{"compound": "MgZn₃O₄", "space_group": "P4̄3m", "system": "Al_Zn, sublattice concentration 1/12", "method": "GGA-PBE", "remark": "doubtful", "net magnetic moment of the simulation cell (spin only) [Bohr magnetons]": 0.085, "maximum spin magnetic moment on a single atom [Bohr magnetons]": 0.002}
{"compound": "Sc₂O₃", "space_group": "C2/m", "system": "N_O (4-fold site), sublattice concentration 1/18", "method": "r²SCAN", "net magnetic moment of the simulation cell (spin only) [Bohr magnetons]": 1, "maximum spin magnetic moment on a single atom [Bohr magnetons]": 0.628}
{"compound": "half-Heusler LuNiSb", "space_group": "F4̄3m", "system": "Au_Ni, sublattice concentration 1/8", "method": "GGA-PBEsol", "remark": "doubtful", "net magnetic moment of the simulation cell (spin only) [Bohr magnetons]": 0.235, "maximum spin magnetic moment on a single atom [Bohr magnetons]": 0.017}
{"compound": "MgLu₂S₄", "space_group": "I4₁/amd", "system": "Ag_Mg, sublattice concentration 1/4", "method": "GGA-PBE", "remark": "doubtful", "net magnetic moment of the simulation cell (spin only) [Bohr magnetons]": 0.001, "maximum spin magnetic moment on a single atom [Bohr magnetons]": 0.000}
{"compound": "NiPS3", "space_group": "C2/m", "system": "neutral P vacancy, 30-atom cell", "method": "rev-vdW-DF2", "net magnetic moment of the simulation cell (spin only) [Bohr magnetons]": 3, "maximum spin magnetic moment on a single atom [Bohr magnetons]": 0.784}
{"compound": "Hf₂ZrTiS₈", "space_group": "P2/m", "system": "V_S× (next to 2 Hf and 1 Ti), 24-atom supercell", "method": "PBE+D3(BJ)", "remark": "doubtful: the moment doesn't fit the electron count, so bands are partly filled on this k-mesh", "net magnetic moment of the simulation cell (spin only) [Bohr magnetons]": 1.347, "maximum spin magnetic moment on a single atom [Bohr magnetons]": 0.489}
{"compound": "rock-salt PbSe", "space_group": "Fm-3m", "system": "neutral Pb vacancy, 32-atom cell", "method": "GGA-PBE", "remark": "doubtful", "net magnetic moment of the simulation cell (spin only) [Bohr magnetons]": 0.324, "maximum spin magnetic moment on a single atom [Bohr magnetons]": 0.021}
{"compound": "Ba₂LaTaO₆", "space_group": "R3̄", "system": "N_O, dopant: N, 16.7%", "method": "GGA-PBEsol", "net magnetic moment of the simulation cell (spin only) [Bohr magnetons]": 1, "maximum spin magnetic moment on a single atom [Bohr magnetons]": 0.510}